Calculated properties

Crystal; Case; Method; Remark; Decadic logarithm of the uptake rate ratio r(W(110))/r(Si3N4) at 150 °C; Decadic logarithm of the uptake rate ratio r(W(110))/r(Si3N4) at 250 °C; Decadic logarithm of the uptake rate ratio r(W(110))/r(Si3N4) at 350 °C
bare W(110) versus amorphous Si3N4 with 4.3 NH2 and 4.3 NH per nm²; "initial uptake of bis(ethylbenzene)molybdenum after the inhibitor (dimethylamino)trimethylsilane (100 Pa; a layer with a one-molecule gap in each cell wherever it stays), precursor at 10 Pa"; transition-state theory on r²SCAN+rVV10 (no better than guessing on published processes); "this method missed its lab check on sticking probabilities; first steps on ideal surfaces, not a film's selectivity; one patch of a glass that a learned potential made; the slab has a lower form; this approach missed its lab check on selectivity; uptake on Si3N4 is rough; uptake on W(110) may be too high"; 18.2; 16.1; 14.6